Computed values

Formula  Space group  Case  Method  Result
C14H18N6  P-1  -  r2SCAN+rVV10  effective mass mn* for electrons 11° away from [1−11] 1.6 mₑ; effective mass mn* for electrons 15° away from [10−1] 6.1 mₑ; effective mass mn* for electrons 22° away from [111] 11 mₑ
CrMnIr2  P4/mmm  -  r2SCAN meta-GGA  Cr 3d projected DOS at the Fermi level (states/eV per Cr atom) 0.83; Mn 3d projected DOS at the Fermi level (states/eV per Mn atom) 0.42; Ir 5d projected DOS at the Fermi level (states/eV per Ir atom) 0.64
RbInIBr  P4/mmm  -  r2SCAN+rVV10 shifted to the HSE06 gap  n⊥c (λ = 589 nm) 2.15; refractive index n in the crystallographic c direction at λ = 589 nm 2.44
Ni8SnAs2  P-1  -  r2SCAN meta-GGA  4s orbital population per As atom (occupied states) 1.6; occupied As 4s band center relative to the Fermi level -12.77 eV; 4p orbital population per As atom (occupied states) 3.8; occupied As 4p band center relative to the Fermi level -5.47 eV
Ba2P  Pnnm  -  r2SCAN+rVV10  mean Bader basin volume V_Bader of Ba 44.5 Å^3; mean Bader basin volume V_Bader of P 48.0 Å^3
Ba2Ag3Zn4Al  P-4m2  -  r2SCAN meta-GGA  worst-axis ρ0λ 30.3 ×10⁻¹⁶ Ω m²
Zr3IrPtAuZn3  P-6  -  r2SCAN meta-GGA  formation energy per atom -0.76 eV per atom
YPSe4  P-1  -  r2SCAN+rVV10  4d orbital population per Y atom (occupied states) 1.7; 3p orbital population per P atom (occupied states) 2.9; 4p orbital population per Se atom (occupied states) 4.4; occupied Se 4p band centre relative to the VBM -2.23 eV
filled skutterudite LaCo4Sb12  -  121Sb nuclear gamma resonance (NGR) spectrum  r2SCAN meta-GGA  Sb isomer shift relative to InSb -0.94 mm/s; antimony nuclear quadrupole coupling e²Qq 6.08 mm/s; Vzz(Sb) -13.9 ×10²¹ V/m²; asymmetry parameter of the electric field gradient at Sb 0.55
CrSn2V3(PO4)6  P1  -  r2SCAN+U  modulus of the Cr atomic spin moment with SO coupling 2.39 Bohr magnetons; total spin magnetization with SOC 7.00 μB per formula unit
C2H6N8O5  P-1  -  r2SCAN+rVV10  nearest-neighbour bond length d(H–O) 1.00 Å; nearest-neighbour bond length d(H–N) 1.03 Å; nearest-neighbour bond length d(C–H) 1.07 Å; nearest-neighbour bond length d(O–N) 1.23 Å; shortest N–N bond length 1.32 Å
Na2CuP  Cmcm  -  r2SCAN meta-GGA  Vzz(Na) -0.54 ×10²¹ V/m²; asymmetry parameter of the electric field gradient at Na 0.12; magnitude of the Na quadrupole coupling constant 1.35 MHz; highest NQR transition frequency for Na 0.677 MHz; Vzz(Cu) -9.79 ×10²¹ V/m²; asymmetry parameter of the electric field gradient at Cu 0.23
Lu3C2H  Immm  -  r2SCAN meta-GGA  ε2 at 0.5 eV excluding the intraband (Drude) term 13; ε2 at 0.75 eV excluding the intraband (Drude) term 9.5; ε2 at 1 eV excluding the intraband (Drude) term 8.9; ε2 at 1.25 eV excluding the intraband (Drude) term 8.9; ε2 at 1.5 eV excluding the intraband (Drude) term 8.9; ε2 at 2 eV excluding the intraband (Drude) term 8.7
Nb3Cl8  P-3m1  -  r2SCAN+rVV10 shifted to the HSE06 gap  n(0) 2.58; ε∞ 6.66; index of refraction at 589 nm 2.68; birefringence in the long-wavelength limit 0.617; birefringence (λ = 589 nm) 0.701; photon energy hν at the 1 per micron onset of direct absorption 1.35 eV
Mo4Fe25  I-43m  -  r2SCAN meta-GGA  mean net atomic charge of Mo from Bader analysis 0.39 e; mean net atomic charge of Fe from Bader analysis -0.06 e
Sc6Sb5As  C2/m  -  r2SCAN meta-GGA  worst-axis ρ0λ 51.8 ×10⁻¹⁶ Ω m²